Calculated properties

Crystal  Space group  Method  Result
CsCl-type TiCo  -  r²SCAN  mean on-site interatomic force constant (IFC) for Ti 165 N/m; mean on-site interatomic force constant (IFC) for Co 120 N/m
TiNbO4  C2/m  r²SCAN+U  mean on-site interatomic force constant (IFC) for Ti 270 N/m; mean on-site interatomic force constant (IFC) for Nb 510 N/m; mean on-site interatomic force constant (IFC) for O 208 N/m
AgCuS  Pnma  r²SCAN  mean on-site interatomic force constant (IFC) for Ag 55 N/m; mean on-site interatomic force constant (IFC) for Cu 71 N/m; mean on-site interatomic force constant (IFC) for S 138 N/m
Cs5CdNi4F15  P6_3/mmc  r²SCAN+U  mean on-site interatomic force constant (IFC) for Cs 42 N/m; mean on-site interatomic force constant (IFC) for Cd 155 N/m; mean on-site interatomic force constant (IFC) for Ni 235 N/m; mean on-site interatomic force constant (IFC) for F 89 N/m
K2Sn2Si2O7  P-3m1  r²SCAN  mean on-site interatomic force constant (IFC) for K 39 N/m; mean on-site interatomic force constant (IFC) for Sn 230 N/m; mean on-site interatomic force constant (IFC) for Si 717 N/m; mean on-site interatomic force constant (IFC) for O 290 N/m
Cs2Ti(IO3)6  R-3  r²SCAN  mean on-site interatomic force constant (IFC) for Cs 43 N/m; mean on-site interatomic force constant (IFC) for Ti 311 N/m; mean on-site interatomic force constant (IFC) for I 593 N/m; mean on-site interatomic force constant (IFC) for O 210 N/m
YHg  Pm-3m  r²SCAN  mean on-site interatomic force constant (IFC) for Y 73 N/m; mean on-site interatomic force constant (IFC) for Hg 40 N/m
CeVO3  P2_1/c  r²SCAN+U  mean on-site interatomic force constant (IFC) for Ce 175 N/m; mean on-site interatomic force constant (IFC) for V 319 N/m; mean on-site interatomic force constant (IFC) for O 171 N/m
VBr2  P-3m1  r²SCAN+U+rVV10  mean on-site interatomic force constant (IFC) for V 128 N/m; mean on-site interatomic force constant (IFC) for Br 85 N/m
Fr4RbHg3F12  Im-3m  r²SCAN  mean on-site interatomic force constant (IFC) for Fr 25 N/m; mean on-site interatomic force constant (IFC) for Rb 75 N/m; mean on-site interatomic force constant (IFC) for Hg 211 N/m; mean on-site interatomic force constant (IFC) for F 50 N/m
Er3GaS6  Cmc2_1  r²SCAN  mean on-site interatomic force constant (IFC) for Er 134 N/m; mean on-site interatomic force constant (IFC) for Ga 184 N/m; mean on-site interatomic force constant (IFC) for S 127 N/m
UO2(OH)2  Cmce  r²SCAN+rVV10  mean on-site interatomic force constant (IFC) for U 730 N/m; mean on-site interatomic force constant (IFC) for O 311 N/m; mean on-site interatomic force constant (IFC) for H 253 N/m
TlCu(SeO4)(OH)  P2_1/m  r²SCAN+rVV10  mean on-site interatomic force constant (IFC) for Tl 34 N/m; mean on-site interatomic force constant (IFC) for Cu 220 N/m; mean on-site interatomic force constant (IFC) for H 272 N/m; mean on-site interatomic force constant (IFC) for Se 883 N/m; mean on-site interatomic force constant (IFC) for O 277 N/m
SnGe7  P-43m  r²SCAN  mean on-site interatomic force constant (IFC) for Sn 184 N/m; mean on-site interatomic force constant (IFC) for Ge 170 N/m
diamond cubic Si  -  r²SCAN  mean on-site interatomic force constant (IFC) for Si 220 N/m
bixbyite-type Pr2O3  -  r²SCAN  mean on-site interatomic force constant (IFC) for Pr 217 N/m; mean on-site interatomic force constant (IFC) for O 135 N/m
ZnPtIrO6  P-31c  r²SCAN  mean on-site interatomic force constant (IFC) for Zn 79 N/m; mean on-site interatomic force constant (IFC) for Pt 649 N/m; mean on-site interatomic force constant (IFC) for Ir 673 N/m; mean on-site interatomic force constant (IFC) for O 236 N/m
rock-salt LiI  -  r²SCAN+rVV10  mean on-site interatomic force constant (IFC) for Li 15 N/m; mean on-site interatomic force constant (IFC) for I 37 N/m
Cd2OSe  Pnma  r²SCAN  mean on-site interatomic force constant (IFC) for Cd 102 N/m; mean on-site interatomic force constant (IFC) for O 139 N/m; mean on-site interatomic force constant (IFC) for Se 87 N/m
columbite-type MgV2O6  -  r²SCAN  mean on-site interatomic force constant (IFC) for Mg 137 N/m; mean on-site interatomic force constant (IFC) for V 546 N/m; mean on-site interatomic force constant (IFC) for O 247 N/m
C15 NbCr2  -  r²SCAN  mean on-site interatomic force constant (IFC) for Nb 176 N/m; mean on-site interatomic force constant (IFC) for Cr 181 N/m
KAgF3  Pnma  r²SCAN  mean on-site interatomic force constant (IFC) for K 33 N/m; mean on-site interatomic force constant (IFC) for Ag 232 N/m; mean on-site interatomic force constant (IFC) for F 70 N/m
LaCuMnSe3  P21/m  r²SCAN  mean on-site interatomic force constant (IFC) for La 102 N/m; mean on-site interatomic force constant (IFC) for Cu 61 N/m; mean on-site interatomic force constant (IFC) for Mn 50 N/m; mean on-site interatomic force constant (IFC) for Se 91 N/m
InAl2F9  P321  r²SCAN  mean on-site interatomic force constant (IFC) for In 358 N/m; mean on-site interatomic force constant (IFC) for Al 379 N/m; mean on-site interatomic force constant (IFC) for F 163 N/m
Ag4HfTe4  I-42m  r²SCAN+rVV10  mean on-site interatomic force constant (IFC) for Ag 56 N/m; mean on-site interatomic force constant (IFC) for Hf 191 N/m; mean on-site interatomic force constant (IFC) for Te 119 N/m
Ti4GeC3 MAX phase  -  r²SCAN  mean on-site interatomic force constant (IFC) for Ti 276 N/m; mean on-site interatomic force constant (IFC) for Ge 107 N/m; mean on-site interatomic force constant (IFC) for C 257 N/m
half-Heusler ZrNiGe  -  r²SCAN  mean on-site interatomic force constant (IFC) for Zr 210 N/m; mean on-site interatomic force constant (IFC) for Ni 161 N/m; mean on-site interatomic force constant (IFC) for Ge 157 N/m
Sc2Si3  Fdd2  r²SCAN  mean on-site interatomic force constant (IFC) for Sc 135 N/m; mean on-site interatomic force constant (IFC) for Si 123 N/m
YbCdSn  P-62m  r²SCAN  mean on-site interatomic force constant (IFC) for Yb 60 N/m; mean on-site interatomic force constant (IFC) for Cd 58 N/m; mean on-site interatomic force constant (IFC) for Sn 96 N/m
HP3-SiS2  -  r²SCAN  mean on-site interatomic force constant (IFC) for Si 303 N/m; mean on-site interatomic force constant (IFC) for S 178 N/m
CaMo2O4  Pmmn  r²SCAN+U  mean on-site interatomic force constant (IFC) for Ca 122 N/m; mean on-site interatomic force constant (IFC) for Mo 354 N/m; mean on-site interatomic force constant (IFC) for O 190 N/m
AgAu2F12  P-1  r²SCAN+rVV10  mean on-site interatomic force constant (IFC) for Ag 195 N/m; mean on-site interatomic force constant (IFC) for Au 947 N/m; mean on-site interatomic force constant (IFC) for F 160 N/m